First-principles data

We ran r2SCAN meta-GGA on RuSbPo (P21/c) and found that its average partial charge on ruthenium by Bader partitioning is -0.34 e, its average partial charge on antimony by Bader partitioning is 0.24 e and its average partial charge on polonium by Bader partitioning is 0.10 e. When TcP4 (Pbca) is calculated with r2SCAN meta-GGA, the average partial charge on technetium by Bader partitioning is 0.46 e and the average partial charge on phosphorus by Bader partitioning is -0.12 e.